{"compound": "SiF(CH3)3 + Al(CH3)3 → Si(CH3)4 + Al(CH3)2F (gas-phase ligand exchange)", "method": "transition-state theory with Eckart tunneling on r2SCAN-D4//ωB97X-D3(BJ)", "remark": "not checked against measurements", "log10 of the rate constant in cm³ molecule⁻¹ s⁻¹ (100 °C, high-pressure limit)": -24.3, "log10 of the rate constant in cm³ molecule⁻¹ s⁻¹ (200 °C, high-pressure limit)": -22.3, "log10 of the rate constant in cm³ molecule⁻¹ s⁻¹ (300 °C, high-pressure limit)": -21.0, "log10 of the rate constant in cm³ molecule⁻¹ s⁻¹ (400 °C, high-pressure limit)": -20.1}
{"compound": "monoclinic ZrO2(-111), hydroxylated, with 2.3 terminal and 2.3 μ-OH and 2.3 H2O per nm²", "system": "etch step HCl(g) → Cl (on 1 Zr) + H (on 1 O) (HCl splitting its H-Cl bond, starting over Zr and O), 1.33 nm² supercell", "method": "r2SCAN+rVV10", "zero-point correction to the adsorption energy before reaction [eV]": 0.04, "zero-point correction to the reaction energy (from the separated reactants to the product) [eV]": 0.14}